DFT results

At the r2SCAN on r2SCAN+rVV10 geometries level, a surface Cu atom (bonded to 9 Cu, and to O of the adsorbate; 0.1 Å above the adsorbate-free surface's top heavy atom) beside intact adsorbed POCl3 on bare Cu(111) slab (coverage 1.14 per nm²) (remark: at best metastable, as a reacted form is lower) shows a ground-state Bader charge of Cu of 0.14 e and a Bader atomic charge q(Cu) in the core-hole final state, hole charge counted of 0.64 e.